crystal & space group & theory & density of states at the Fermi level [per eV per atom] \\
\hline
LaTiAlGe$_2$ (lanthanum titanium aluminum germanide) & I-4m2 & DFT (r2SCAN) & 0.51 \\